DFT results

We ran PBEsol+DMFT on CaNiPdGeSi in P4/nmm, #129 (1/1 superlattice) and found that its theoretical band gap is 0.00 eV. When the Hf-Ni-Cu-Ga compound Hf2Ni3CuGa2 in P3m1, #156 is calculated with r²SCAN, the theoretical band gap is 0.00 eV. We ran GW (G₀W₀@PBEsol) on ordered NaCuBr0.5Cl0.5I in P3m1, #156 (2/2 superlattice) and found that its theoretical band gap is 2.40 eV. When ordered InSb0.25As0.5P0.25 in Pm, #6 (2/2 superlattice) is calculated with WC, the theoretical band gap is 0.00 eV.